DFT results

LaZn3 [P63/mmc]; HISS; average DOS within approximately ±0.2 eV of the Fermi level: 0.554 states/eV per atom
TiMoC [P31m]; PBEsol; average DOS within approximately ±0.2 eV of the Fermi level: 0.641 states/eV per atom; G_H: 129.1 GPa; modulus of elasticity (Hill average): 331.7 GPa; elastic tensor component C11: 435.2 GPa; elastic tensor component C12: 167.7 GPa; elastic tensor component C13: 169.7 GPa